binary-encounter-Bethe (BEB) theory on G0W0 levels//ωB97X-D3(BJ) gives gaseous Ru(CO)2(NH3) (name: amminedicarbonylruthenium) (remark: not checked against measurements) a 50 eV total electron ionisation (EI) cross-section of 16.7 Å², a 70 eV total electron ionisation (EI) cross-section of 17.7 Å², a 100 eV total electron ionisation (EI) cross-section of 17.5 Å², a 200 eV total electron ionisation (EI) cross-section of 14.3 Å², a 500 eV total electron ionisation (EI) cross-section of 8.61 Å² and a 1000 eV total electron ionisation (EI) cross-section of 5.28 Å².

binary-encounter-Bethe (BEB) theory on G0W0 levels//ωB97X-D3(BJ) predicts that gaseous AlMe(NHtBu) (name: (tert-butylamido)(methyl)aluminium) (remark: not checked against measurements) has a 50 eV total electron ionisation (EI) cross-section of 20.5 Å², a 70 eV total electron ionisation (EI) cross-section of 21.3 Å², a 100 eV total electron ionisation (EI) cross-section of 20.3 Å², a 200 eV total electron ionisation (EI) cross-section of 15.7 Å², a 500 eV total electron ionisation (EI) cross-section of 9.06 Å² and a 1000 eV total electron ionisation (EI) cross-section of 5.44 Å².

binary-encounter-Bethe (BEB) theory on G0W0 levels//ωB97X-D3(BJ) predicts that gaseous Sn(SiH3)3 (name: tris(silyl)tin) (remark: not checked against measurements) has a 50 eV total electron ionisation (EI) cross-section of 19.4 Å², a 70 eV total electron ionisation (EI) cross-section of 19.0 Å², a 100 eV total electron ionisation (EI) cross-section of 17.2 Å², a 200 eV total electron ionisation (EI) cross-section of 12.3 Å², a 500 eV total electron ionisation (EI) cross-section of 6.68 Å² and a 1000 eV total electron ionisation (EI) cross-section of 3.91 Å².

binary-encounter-Bethe (BEB) theory on Hartree-Fock orbitals with an ωB97M-V threshold gives gaseous TeMe(NiPr2) (name: (diisopropylamido)(methyl)tellurium) (remark: not checked against measurements) a 50 eV total electron ionisation (EI) cross-section of 25.0 Å², a 70 eV total electron ionisation (EI) cross-section of 26.1 Å², a 100 eV total electron ionisation (EI) cross-section of 25.1 Å², a 200 eV total electron ionisation (EI) cross-section of 19.6 Å², a 500 eV total electron ionisation (EI) cross-section of 11.3 Å² and a 1000 eV total electron ionisation (EI) cross-section of 6.81 Å².

binary-encounter-Bethe (BEB) theory on G0W0 levels//ωB97X-D3(BJ) predicts that gaseous Si(OH)(OEt)2 (name: diethoxo(hydroxo)silicon) (remark: not checked against measurements) has a 50 eV total electron ionisation (EI) cross-section of 18.5 Å², a 70 eV total electron ionisation (EI) cross-section of 20.0 Å², a 100 eV total electron ionisation (EI) cross-section of 19.8 Å², a 200 eV total electron ionisation (EI) cross-section of 16.0 Å², a 500 eV total electron ionisation (EI) cross-section of 9.58 Å² and a 1000 eV total electron ionisation (EI) cross-section of 5.84 Å².

binary-encounter-Bethe (BEB) theory on G0W0 levels//ωB97X-D3(BJ) gives gaseous GeH2(py) (name: dihydrido(pyridine)germanium) (remark: not checked against measurements) a 50 eV total electron ionisation (EI) cross-section of 17.8 Å², a 70 eV total electron ionisation (EI) cross-section of 18.3 Å², a 100 eV total electron ionisation (EI) cross-section of 17.4 Å², a 200 eV total electron ionisation (EI) cross-section of 13.4 Å², a 500 eV total electron ionisation (EI) cross-section of 7.68 Å² and a 1000 eV total electron ionisation (EI) cross-section of 4.62 Å².

binary-encounter-Bethe (BEB) theory on G0W0 levels//ωB97X-D3(BJ) predicts that gaseous W(CO)4(NH3) (name: amminetetracarbonyltungsten) (remark: not checked against measurements) has a 50 eV total electron ionisation (EI) cross-section of 21.2 Å², a 70 eV total electron ionisation (EI) cross-section of 22.8 Å², a 100 eV total electron ionisation (EI) cross-section of 22.6 Å², a 200 eV total electron ionisation (EI) cross-section of 18.5 Å², a 500 eV total electron ionisation (EI) cross-section of 11.2 Å² and a 1000 eV total electron ionisation (EI) cross-section of 6.89 Å².

binary-encounter-Bethe (BEB) theory on G0W0 levels//ωB97X-D3(BJ) predicts that gaseous Te(NHMe)2 (name: bis(methylamido)tellurium) (remark: not checked against measurements) has a 50 eV total electron ionisation (EI) cross-section of 16.7 Å², a 70 eV total electron ionisation (EI) cross-section of 17.1 Å², a 100 eV total electron ionisation (EI) cross-section of 16.3 Å², a 200 eV total electron ionisation (EI) cross-section of 12.6 Å², a 500 eV total electron ionisation (EI) cross-section of 7.21 Å² and a 1000 eV total electron ionisation (EI) cross-section of 4.33 Å².

binary-encounter-Bethe (BEB) theory on Hartree-Fock orbitals with an ωB97M-V threshold predicts that gaseous Hf(NMe2)3(OAc) (name: (acetato)tris(dimethylamido)hafnium) (remark: not checked against measurements) has a 50 eV total electron ionisation (EI) cross-section of 31.1 Å², a 70 eV total electron ionisation (EI) cross-section of 33.6 Å², a 100 eV total electron ionisation (EI) cross-section of 33.3 Å², a 200 eV total electron ionisation (EI) cross-section of 27.0 Å², a 500 eV total electron ionisation (EI) cross-section of 16.1 Å² and a 1000 eV total electron ionisation (EI) cross-section of 9.82 Å².

binary-encounter-Bethe (BEB) theory on G0W0 levels//ωB97X-D3(BJ) predicts that gaseous CrCp2 (name: bis(cyclopentadienyl)chromium) (remark: not checked against measurements) has a 50 eV total electron ionisation (EI) cross-section of 28.1 Å², a 70 eV total electron ionisation (EI) cross-section of 29.5 Å², a 100 eV total electron ionisation (EI) cross-section of 28.6 Å², a 200 eV total electron ionisation (EI) cross-section of 22.8 Å², a 500 eV total electron ionisation (EI) cross-section of 13.5 Å² and a 1000 eV total electron ionisation (EI) cross-section of 8.25 Å².

binary-encounter-Bethe (BEB) theory on Hartree-Fock orbitals with an ωB97M-V threshold predicts that gaseous CoCp(CO)(py) (name: carbonyl(cyclopentadienyl)(pyridine)cobalt) (remark: not checked against measurements; a ground state's spin is unsure) has a 50 eV total electron ionisation (EI) cross-section of 25.6 Å², a 70 eV total electron ionisation (EI) cross-section of 27.6 Å², a 100 eV total electron ionisation (EI) cross-section of 27.5 Å², a 200 eV total electron ionisation (EI) cross-section of 22.6 Å², a 500 eV total electron ionisation (EI) cross-section of 13.8 Å² and a 1000 eV total electron ionisation (EI) cross-section of 8.50 Å².

binary-encounter-Bethe (BEB) theory on G0W0 levels//ωB97X-D3(BJ) predicts that gaseous YH(tBu)2 (name: bis(tert-butyl)hydridoyttrium) (remark: not checked against measurements) has a 50 eV total electron ionisation (EI) cross-section of 29.6 Å², a 70 eV total electron ionisation (EI) cross-section of 30.6 Å², a 100 eV total electron ionisation (EI) cross-section of 29.3 Å², a 200 eV total electron ionisation (EI) cross-section of 22.6 Å², a 500 eV total electron ionisation (EI) cross-section of 13.0 Å² and a 1000 eV total electron ionisation (EI) cross-section of 7.82 Å².